formula; symmetry; functional; result
MgTiCu4; P4/mmm; MS1; "mean density of states in a window of roughly ±0.4 eV centred on EF 0.463 states/eV per atom; spin polarization ratio near the Fermi energy 15.61 %; maximum atom-resolved spin moment 0.438 μB"
Sn4PtS9Se; Cm; r2SCAN+D3(BJ)+SOC; average volume per atom 23 Å^3/atom